Q: What does HSE06 give for the (100) surface of Mg3Ag3Zn2 (Immm) (5.0 Å film)?
A: The vacuum work function is 3.74 eV.

Task: estimate the r2SCAN result for Na₄S₂Se₆SnTiZn₂ (Cm).
Answer: mean atomic volume 24.7 Å³/atom

Task: estimate the HISS result for a Ba₂F₆Pb(100) slab (Immm) (6.4 Å thick film).
Answer: computed minimum direct band gap 6.653 eV

Task: estimate the r2SCAN result for the (110) surface of Hf2NiAg3 (P4mm) (9.7 Å film) (remark: doubtful: it includes the strain energy of another functional's geometry).
Answer: specific surface energy 1.49 J/m^2

Task: estimate the SOGGA result for Co incorporated on the Ni sublattice (Co_{Ni}) in NiRhSi₂ (P4mm) (1 of 8 replaced).
Answer: D(E) averaged from about 0.4 eV below to about 0.4 eV above EF 0.449 states/eV per atom

Q: What does r2SCAN+SOC give for an Y₂Zn₃Zr(101̄0) slab (P3̄m1) (8.4 Å thick film) (remark: doubtful: it includes the strain energy of another functional's geometry)?
A: The specific surface energy is 1.34 J/m^2.

Task: estimate the TPSS result for Fe incorporated on the Al sublattice (Fe_{Al}) (4-fold site) in Al₂C₅Hf₂Zr₂ (Cm) (1 of 6 replaced) (remark: doubtful: it includes the strain energy of another functional's geometry).
Answer: energy of substitution 1.71 eV

Task: estimate the r2SCAN result for In₄Mn₄Nb₃Ta₅ (I4mm).
Answer: E_f 0.08 eV atom⁻¹

Task: estimate the HLE16 result for Ca2ScTaO6 (Fm-3m) (remark: doubtful).
Answer: harmonic average of the effective mass of holes over crystal directions 1.624 m_e

Task: estimate the r2SCAN result for a CuMoO₄(110) slab (Cmcm) (9.6 Å thick film) (remark: doubtful: the cells may be in different spin or electronic states, so their differences needn't come from the stated change).
Answer: EA 5.14 eV

Q: What does HSE06 give for a neutral vacant S site (Va_{S}) (site 2 of 4) in a sheet of PtS₄Se₂Sn₂ (supercell of 27 atoms) (remark: doubtful)?
A: The EA is 4.56 eV.

Task: estimate the MACE-MPA-0 (machine-learned potential) result for Ag substituting for Pt in La8RuIrPt2 (P2/m) (1 in 8).
Answer: energy of substitution 2.40 eV